Computed values

- ScY$_2$AlN$_4$ in Cmmm, No. 65: DFT-PBEsol ρ 5.116 g/cm³, average nearest-neighbor distance ⟨d$_{NN}$⟩ 2.222 Å, cell length a 6.504 Å, b-axis lattice constant 9.400 Å, lattice constant c 3.247 Å, mean distance d$_{avg}$ of the 6 nearest atoms from the Y site 2.320 Å
- zinc telluride in R3m, No. 160: DFT-PBEsol ρ 5.739 g/cm³, average nearest-neighbor distance ⟨d$_{NN}$⟩ 2.626 Å, cell length a 4.291 Å, lattice constant c 10.50 Å, smallest separation between any zinc atom and another atom 2.626 Å [measured: ZnTe (cubic, F-43m): density 5.51 g/cm³ (298 K)]
- body-centered cubic sodium: DFT-PBEsol ρ 1.051 g/cm³ [measured: density 0.97 g/cm³ (β, bcc, 293 K)]
- Cd$_2$BeSeTe$_2$ in I$\bar{4}$m2, No. 119: DFT-PBEsol ρ 5.623 g/cm³, average nearest-neighbor distance ⟨d$_{NN}$⟩ 2.559 Å, cell length a 4.242 Å, lattice constant c 18.65 Å, mean distance d$_{avg}$ of the 4 nearest atoms from the Be site 2.485 Å
- AlMo in Cmmm, No. 65: DFT-PBEsol ρ 6.836 g/cm³, average nearest-neighbor distance ⟨d$_{NN}$⟩ 2.676 Å, cell length a 3.261 Å, b-axis lattice constant 4.314 Å, lattice constant c 4.245 Å, mean distance d$_{avg}$ of the 8 nearest atoms from the Al site 2.690 Å
- antifluorite rubidium sulfide in Fm$\bar{3}$m, No. 225: DFT-PBEsol ρ 2.977 g/cm³, average nearest-neighbor distance ⟨d$_{NN}$⟩ 3.326 Å, cell length a 7.680 Å, mean distance d$_{avg}$ of the 4 nearest atoms from the Rb site 3.326 Å [measured: density 2.912 g/cm³ (C1), a = 7.67 Å (C1 (fluorite type))]
- Ga$_2$AlP$_3$ in Imm2, No. 44: DFT-PBEsol ρ 3.549 g/cm³, average nearest-neighbor distance ⟨d$_{NN}$⟩ 2.357 Å, cell length a 3.856 Å, b-axis lattice constant 11.56 Å, lattice constant c 5.445 Å, mean distance d$_{avg}$ of the 4 nearest atoms from the P site 2.359 Å
- wurtzite cadmium sulfide: DFT-PBEsol ρ 4.833 g/cm³, average nearest-neighbor distance ⟨d$_{NN}$⟩ 2.525 Å, cell length a 4.130 Å, lattice constant c 6.720 Å, mean distance d$_{avg}$ of the 4 nearest atoms from the Cd site 2.526 Å [measured: density 4.82 g/cm³ (greenockite, hexagonal), a = 4.137 Å (hexagonal)]